Calculated properties

## potassium uranate (No. 139), biaxially strained by +1% in the (100) plane
HSE06 results
calculated E_g (direct): 4.086 eV

## BaGdS2 (barium gadolinium sulfide) (No. 166), biaxially strained by -2.4% in the (0001) plane
PBEsol results
net magnetization: 1.72 μ_B/atom

## NiTa2O6 (P-421m)
r2SCAN results
average electron effective mass: 2.19 m₀

## ordered Mg0.2Zn0.8S0.8Se0.2 (No. 44)
PBEsol results
Hill shear modulus: 28.51 GPa
Young's modulus (Voigt–Reuss–Hill average): 75.49 GPa
ν (Hill average): 0.324
polycrystalline P-wave velocity: 5.233 km s⁻¹
aggregate shear-wave velocity V_S: 2.671 km s⁻¹

## nickel hexachlorostannate (No. 148)
SevenNet-0 (machine-learned potential) results
remark: without LO-TO splitting
maximum zone-center phonon frequency (no LO-TO splitting): 274 cm^-1

## ordered Ga0.25Al0.75As (No. 160), biaxially strained by -3% in the (0001) plane
WC results
strain energy E_s: 21.38 meV atom⁻¹
average in-plane stress (tensile positive): -5.175 GPa

## C7H7ClO4 (No. 2)
HSE06+D3 results
longest Cl bond length in the first coordination shell: 1.720 Å

## AgCu2I4 (P-42m), +2% biaxial strain in the (110) plane
MACE-MPA-0 (machine-learned potential) results
atomic volume: 34.6 Å³ per atom

## Hf2VSSe5 (No. 156)
LDA results
remark: doubtful: it includes the strain energy of another functional's geometry
formation energy per atom: -1.09 eV/atom

## Ni-Au-Al compound NiAuAl4 (No. 156)
PBEsol results
remark: doubtful
N(E) within ~0.2 eV of E_F: 0.362 states/eV per atom

## Ni-Ag-Cu-Sn compound Ni2Ag4Cu3Sn3 (No. 156)
LAK results
remark: doubtful: it includes the strain energy of another functional's geometry
formation energy per atom: 0.26 eV/atom

## BaPbHf2O6 (barium lead hafnium oxide) (No. 25)
HSE06@PBE results
calculated energy gap: 4.97 eV

## cubic antiperovskite Ba3SnO, ε = +3% along [001], all other strain components zero
PBEsol results
remark: without LO-TO splitting
maximum zone-center phonon frequency (no LO-TO splitting): 167 cm^-1

## Ti-Ta-Cu-Pt compound TiTaCu5Pt (No. 25), biaxially strained by -1.2% in the (001) plane
PBEsol results
N(E) within ~0.2 eV of E_F: 0.671 states/eV per atom
strain energy E_s: 2.989 meV atom⁻¹
average in-plane stress (tensile positive): -3.128 GPa

## Mg-Ti-Rh compound Mg3TiRh4 (No. 123)
LAK results
N(E) within ~0.2 eV of E_F: 0.350 states/eV per atom

## GdCdAsO (No. 129), -2.4% biaxial (001) strain at constant perpendicular cell length
r2SCANh results
net magnetization: 1.75 μ_B/atom